DFT results

Zn0.0625Cd0.9375Se/Cd0.0625Mg0.9375Se on Zn0.125Cd0.875Se(001) was studied in HSE06 with spin–orbit coupling, where its conduction band step from Zn0.0625Cd0.9375Se to Cd0.0625Mg0.9375Se equals 1.12 eV, its valence band step from Cd0.0625Mg0.9375Se to Zn0.0625Cd0.9375Se equals 0.689 eV, its computed band gap Eg of Zn0.0625Cd0.9375Se equals 1.41 eV and its computed band gap Eg of Cd0.0625Mg0.9375Se equals 3.22 eV.
hexagonal nickel antimonide (10-11) deposited on cubic copper(110), fit 4 was studied in r²SCAN+rVV10, where its interfacial work of separation equals 3.02 J/m2, its shortest nearest-neighbour distance across the interface equals 2.32 Å and its contact potential difference Φ(NiSb) − Φ(Cu) equals -0.181 eV.
Within r²SCAN+rVV10 with HSE06 band edges, an orthorhombic rubidium pentasulfide (001)/tetragonal tristrontium silicate (101) heterostructure is found to have a valence band step from Sr3SiO5 to Rb2S5 of 0.857 eV and a conduction band step from Sr3SiO5 to Rb2S5 of -2.00 eV.
Within r²SCAN+rVV10, cubic aluminum(110) deposited on rhombohedral strontium cyanamide (01-12) is found to have a shortest nearest-neighbour distance across the interface of 2.00 Å and an interface dipole Δ of 2.52 eV.
a tetragonal tellurium dioxide (100)/monoclinic scandium tantalate (010) heterostructure was studied in r²SCAN+rVV10 with HSE06 band edges, where its valence band step from ScTaO4 to TeO2 equals 1.06 eV and its conduction band step from ScTaO4 to TeO2 equals -0.604 eV.
Within r²SCAN+rVV10 with HSE06 band edges, a rhombohedral In6WO12(0001)/trigonal aluminum arsenate (0001) heterostructure is found to have a valence band step from AlAsO4 to In6WO12 of 0.589 eV and a conduction band step from AlAsO4 to In6WO12 of -1.92 eV.
P41212 SiO2(001) on P43212 Y2Ge2O7(001) was studied in r²SCAN+rVV10, where its shortest nearest-neighbour distance across the interface equals 1.61 Å.
Fd-3m HfW2(111) on P-3m1 La2O2S(0001) was studied in r²SCAN+rVV10, where its shortest nearest-neighbour distance across the interface equals 2.06 Å and its interface dipole Δ equals 1.44 eV.
Within HSE06 with spin–orbit coupling, the indium phosphide/InxAl1−xP (x = 0.3125) heterojunction, pseudomorphic on In0.6875Al0.3125P(001) is found to have a conduction band step from InP to In0.3125Al0.6875P of 0.184 eV, a valence band step from In0.3125Al0.6875P to InP of 0.294 eV, a computed band gap Eg of InP of 1.41 eV and a computed band gap Eg of In0.3125Al0.6875P of 1.89 eV.
cubic TmAu(110) deposited on trigonal ditantalum nitride (10-10) was studied in r²SCAN+rVV10, where its interfacial work of separation equals 3.01 J/m2, its shortest nearest-neighbour distance across the interface equals 2.33 Å and its contact potential difference Φ(TmAu) − Φ(Ta2N) equals -0.649 eV.
Within r²SCAN+rVV10, P213 PdGa(100) on P42/mcm AgTaF6(001) is found to have a shortest nearest-neighbour distance across the interface of 2.49 Å and an interface dipole Δ of -0.386 eV.
Within G0W0 from r²SCAN, wurtsalt ZnZrN2 (gap: G0W0) is found to have a computed smallest direct gap from G₀W₀, neglecting the electron–hole interaction of 3.84 eV.